Calculated properties

Task: estimate the rev-vdW-DF2//r2SCAN+rVV10 result for tricarbonyl(trimethylenemethane)ruthenium adsorbed on a full inhibitor layer of butanoic acid (bound by nPrCOOH + OH* → C4H7O2* + H2O; 3.4 per nm²) on a-SiO2 with a surface OH coverage of 4.1 per nm² (1.45 nm² cell) (remark: not checked against measurements; one patch of a glass that a learned potential made; the slab has a lower form).
Answer: molecular adsorption energy (negative if bound) -0.63 eV

Q: What does HSE06 ΔSCF on r2SCAN geometries give for the O atom (of those within 4 Å) whose 1s level changes most at an O vacancy holding one H (charge -1; with two electrons trapped on metals) in a-InGaZnO (In:Ga:Zn = 3:2:1) (remark: not checked against measurements; a learned potential made the glass; without the cell's charged background, about 0.2 eV higher per unit of positive charge; most sites may ionize in a larger cell; some sites include a lasting rearrangement of the glass; most sites are probably less stable than at charge +1)?
A: The core-level O 1s binding-energy shift (relative to its element's mean in the defect-free film, mean over 6 sites) is -0.45 eV, the core-level O 1s binding-energy shift (relative to its element's mean in the defect-free film, lowest of 6 sites) is -0.80 eV and the core-level O 1s binding-energy shift (relative to its element's mean in the defect-free film, highest of 6 sites) is 0.21 eV.

Task: estimate the PBE0-D3(BJ)//ωB97X-D3(BJ) result for gaseous BH3(NCMe) (name: (acetonitrile)trihydridoboron) (remark: not checked against measurements).
Answer: vertical ionization energy 10.08 eV, adiabatic ionization energy 8.63 eV, adiabatic electron affinity 0.17 eV and anion vertical detachment energy 1.52 eV

Task: estimate the HSE06 hybrid DFT result for H in an interstitial position adjacent to a substitutional B impurity at the Si site in beta-silicon nitride (space group P6_3/m) (charge -1, spin 1/2, about C1 symmetry, nucleus: N with 3 Si at 1.73 to 1.76 Å, 2.46 Å from the atom with the most spin) (remark: this charge is never the stable one).
Answer: isotropic ¹⁴N hyperfine coupling a 4.66 MHz, axial ¹⁴N hyperfine coupling b (A∥ = a + 2b) 2.48 MHz, quadrupole coupling eQVzz/h of ¹⁴N -2.33 MHz, field-gradient asymmetry η 0.08, net spin on the atom (in its Voronoi cell) 0.040 electrons and net s spin on the atom (in its PAW sphere) 0.002 electrons

Task: estimate the HSE06 on r2SCAN geometries result for a Ga atom (bonded to 4 O; to 5 O without the defect; 2.27 Å from the defect) at an O vacancy holding two H (charge +2; as one H on metal and a hydroxyl; the missing O was bonded to 1 In and 2 Ga; nearest metals In at 2.0 Å, Ga at 2.2 Å, Ga at 2.2 Å, Ga at 3.2 Å and In at 3.3 Å) in amorphous InGaO_x (In/Ga = 1/1) (remark: such values missed their lab check; a learned potential made the glass; the structure isn't a minimum in HSE06).
Answer: quadrupole coupling C_Q of ⁷¹Ga 19.2 MHz

Q: What does PBE0-D3(BJ)//ωB97X-D3(BJ) give for the gas-phase dissociative ionization e⁻ + MoCpH2 → MoH2 + Cp⁺ + 2 e⁻ (remark: not checked against measurements)?
A: The thermochemical threshold energy at 0 K is 11.60 eV.

Q: What does r2SCAN meta-GGA give for an O atom (bonded to 2 In and 2 Zn; 3.99 Å from the defect) at an O vacancy (charge +2; the missing O was bonded to 3 In; nearest metals In at 2.3 Å, In at 2.6 Å, In at 2.6 Å, Zn at 2.9 Å and In at 2.9 Å) in a-InGaZnO (In:Ga:Zn = 5:1:3) (remark: such values missed their lab check; a learned potential made the glass)?
A: The quadrupole coupling C_Q of ¹⁷O is 2.74 MHz and the field-gradient asymmetry η is 0.51.

Task: estimate the r2SCAN+rVV10 result for the reaction 1/2 F2(g) → F(surface) on initially bare Si(100), with buckled dimers (p(2×2)), after adsorbing 5.1 F per nm² (1.18 nm² cell) (remark: this method missed its lab check on metals).
Answer: mean reaction energy (from zero up to this coverage) -4.87 eV and mean reaction energy (from 3.4 per nm² up to this coverage) -4.87 eV

Q: What does ωB97X-D3(BJ) give for gaseous TaO(OMe)⁻ (doublet, anion of: methoxooxotantalum)?
A: The shortest Ta-O distance (center to ligand) is 1.746 Å, the longest Ta-O distance (center to ligand) is 1.947 Å and the O-Ta-O angle is 126 degrees.

Q: What does LAK on r2SCAN geometries give for an H atom (neighbours In at 2.02 Å (which has 5 O), Ga at 2.13 Å (5 O); nearest O at 2.24 and 2.34 Å) with the most spin in its sphere at interstitial H (charge 0; as H on metal; nearest metals In at 2.0 Å, Ga at 2.1 Å, Ga at 2.7 Å, Ga at 2.7 Å and In at 2.8 Å) in a-InGaZnO4 (cooling rate 3 K/ps) (remark: a learned potential made the glass; the structure isn't a minimum in HSE06; this form is never the stable one in HSE06)?
A: The isotropic ¹H hyperfine coupling is 1082 MHz, the principal ¹H hyperfine value (smallest in size) is 1076 MHz, the principal ¹H hyperfine value (middle in size) is 1080 MHz and the principal ¹H hyperfine value (largest in size) is 1089 MHz.

Q: What does r2SCAN+rVV10 give for wurtzite AlN doped with 33.3% Sc on the cation sites ((0001) film at +3% biaxial strain, one quasi-random Al32Sc16N48 cell) (remark: this method missed its lab check)?
A: The optical permittivity perpendicular to c is 5.05 and the optical permittivity along c is 5.37.

Task: estimate the r2SCAN+rVV10 result for ZB GaN containing 12.5% zinc and 12.5% zirconium (cation basis) (stress-free, one quasi-random Ga36Zn6Zr6N48 cell).
Answer: effective coordination number of Ga 4.0, mean bond length of Ga 1.951 Å, effective coordination number of Zr 4.0, mean bond length of Zr 2.058 Å, effective coordination number of Zn 4.0 and mean bond length of Zn 2.030 Å

Q: What does rev-vdW-DF2//r2SCAN+rVV10 give for tetrakis(dimethylamido)titanium adsorbed on clean Co(0001) (0.84 nm² cell) (remark: this method missed its lab check on desorption; crowded by its periodic images)?
A: The molecular adsorption energy (negative if bound) is -1.79 eV.

Q: What does scalar-relativistic PBE0 give for an isolated pair of neutral Ni and Ge atoms (lowest electronic state found, head-on collision, by centre-of-mass energy) (remark: not checked against measurements)?
A: The distance of closest approach (at 1 eV) is 1.659 Å, the distance of closest approach (at 3 eV) is 1.577 Å, the distance of closest approach (at 10 eV) is 1.420 Å, the distance of closest approach (at 30 eV) is 1.224 Å, the distance of closest approach (at 100 eV) is 0.992 Å and the distance of closest approach (at 300 eV) is 0.778 Å.

Task: estimate the rev-vdW-DF2 result for AlH2(N(CH3)3)* on Mo(110) (remark: this method missed its lab check; some starts fell apart, so it may be short-lived).
Answer: formation energy (against Al(s), CH4(g), NH3(g) and H2(g)) -0.36 eV

Task: estimate the transition-state theory on r2SCAN on r2SCAN+rVV10 geometries result for one NH3 molecule in OSG (SiCOH) with one methyl group per three Si atoms (modeled as Si30C10O55H30) (remark: not checked against measurements; the glass is a bond-switching model; uncertain by an order of magnitude or more; a real film may be far more permeable; in some cells what the saddle joins is unconfirmed, or a lower path may be missing, or the top is approximate, as no saddle converged).
Answer: log10 of the permeability in mol/(m s Pa) (dilute gas, 200 °C, median over 5 cells) -20.4 and log10 of the permeability in mol/(m s Pa) (dilute gas, 400 °C, median over 5 cells) -18.6